Compound	Symmetry	Case	Method	Remark	Surface energy [J/m2]
ZnNdAsO(101) surface	P4/nmm	-	r²SCAN+rVV10	-	1.1
AlNi4Fe3(116) surface	I4/mmm	-	DFT-r2SCAN	-	2.3
InSn3Te4	P4/mmm	(111) surface	DFT-r2SCAN	-	0.2
Pd5Mn3(110) surface	Cmmm	-	DFT-r2SCAN	-	1.8
half-Heusler RhTiSb(211) surface	F-43m	-	DFT-r2SCAN	may be polar	1.9
V2Nb4Si5(001) surface	Ibam	-	DFT-r2SCAN	-	2.3
Co2La2O3Se2(001) surface	I4/mmm	-	DFT-r2SCAN	-	0.9
V2CuO6(101) surface	P-1	-	DFT-r2SCAN	-	0.4